Calculated properties

ZnCdMn$_{4}$S$_{8}$ [F$\bar{4}$3m, No. 216] / PW91 (remark: doubtful: it includes the strain energy of another functional's geometry) / energy of mixing from ZnMn2S4 and CdMn2S4 in the Fd-3m structure: 44.08 meV/atom